DFT results

Q: What does HISS give for substitutional phosphorus on the oxygen site (P(O)) in MgO (magnesium oxide) (spin magnetic moments of 2 and 1 μB in charge states +1 and 0, respectively) (remark: this method missed its lab check)?
A: The transition level above valence band (+1/0) is 2.70 eV and the transition level below conduction band (+1/0) is 5.11 eV.

Task: estimate the scalar-relativistic PBE0 result for an isolated neutral Br–Tc atom pair (lowest electronic state found, head-on collision, vs. center-of-mass energy) (remark: not checked against measurements).
Answer: distance of closest approach (at 1000 eV) 0.635 Å and distance of closest approach (at 3000 eV) 0.4586 Å